DFT results

According to HSE06 + spin-orbit coupling, holes in the valence band of orthorhombic KAuSe (Cmcm, orthorhombic) has a highest power factor over relaxation time (300 K) of 7.9 ×10¹⁰ W/(m K² s), a highest power factor over relaxation time (600 K) of 20 ×10¹⁰ W/(m K² s) and a highest power factor over relaxation time (900 K) of 31 ×10¹⁰ W/(m K² s). According to DFT (r2SCAN), triclinic Cs2Al2O(AsO4)2 (P-1, triclinic) has a static permittivity of 6.3.